Calculated properties

1. tetragonal MnRh2Sb, (100) facet, 4.1 Å film: r2SCAN meta-GGA mean distance to the nearest neighbour 2.610 Å, distance between the film's outermost nuclei 2.311 Å, shortest distance between two atoms 2.603 Å
2. tetragonal Au4Ni (space group I4/m), (110) facet, 8.9 Å film: r2SCAN meta-GGA mean distance to the nearest neighbour 2.675 Å, distance between the film's outermost nuclei 7.701 Å, shortest distance between two atoms 2.626 Å
3. tetragonal Fe2NbV (space group P4/mmm), neutral vanadium vacancy defect, 32-atom cell, from the pure elements: SevenNet-l3i5 (machine-learned potential) (remark: doubtful: it relaxed to a cell whose proportions differ from the given one's by over 8%) formation energy 2.26 eV
4. trigonal Co3Ni2Pd5 (space group P3m1), Ag at the Ni position (site 1 of 2), 25% Ag: DFT (PBEsol) density of states within about 0.4 eV of the Fermi level 1.205 states/eV per atom, spin polarisation near the Fermi level -56.67 %, net spin moment of the cell 16.16 μB, largest spin moment on one atom 2.028 μB
5. monoclinic C5Nb6 (space group C2/m): SG4 density of states within about 0.4 eV of the Fermi level 0.352 states/eV per atom
6. Cd3MgZn2Se5Te (space group Cm): HSE06 hybrid DFT mean distance from Zn to its 4 nearest neighbours 2.559 Å, mean distance from Mg to its 4 nearest neighbours 2.593 Å
7. Ca2RuH6 (space group Fm-3m): r²SCANh volume 10.3 Å³ per atom
8. InCr4NiSe8 (space group F-43m): DFT-LDA (remark: doubtful) density of states within about 0.4 eV of the Fermi level 0.415 states/eV per atom, spin polarisation near the Fermi level 71.21 %, largest spin moment on one atom 3.197 μB
9. triclinic Cd2Hg3S6Se2Zn3 (space group P1): PBEsol+D3 (remark: doubtful: it includes the strain energy of another functional's geometry) energy of mixing from CdZn3S3Se and CdHg3S3Se in the Cm structure 0.244 meV/atom
10. Al2SnTe (space group I-42d): HSE06 hybrid DFT volume 30.2 Å³ per atom
11. tetragonal GeIn2Te (space group I-42d): DFT (PBEsol) (remark: without LO-TO splitting) highest zone-center phonon frequency 238 cm⁻¹
12. tetragonal IrNi4 (space group I4/m): DFT (PBEsol) lattice constant a 5.609 Å, lattice constant c 3.539 Å, density 12.74 g/cm³, mean distance to the nearest neighbour 2.500 Å, shortest distance between two atoms 2.500 Å
13. orthorhombic AlIn6Mg5 (space group Immm), (001) facet, 6.8 Å film: BEEF-vdW (remark: doubtful: it includes the strain energy of another functional's geometry) surface energy 0.57 J/m²
14. FeIr2Rh (space group I4/mmm): TM density of states within about 0.2 eV of the Fermi level 0.895 states/eV per atom, mean Fermi velocity 3.984 10⁵ m/s, spin polarisation near the Fermi level -2.30 %, largest spin moment on one atom 2.836 μB
15. RuCo3Ge3Si (space group R3), neutral Ru-on-Ge antisite, 32-atom cell: vdW-DF2 density of states within about 0.4 eV of the Fermi level 0.761 states/eV per atom, net spin moment of the cell 0.002 μB, largest spin moment on one atom 0.001 μB
16. Zr4Bi3 (space group I-43d), Sb substituting for Bi, 1 in 12: DFT (PBEsol) density of states within about 0.4 eV of the Fermi level 0.771 states/eV per atom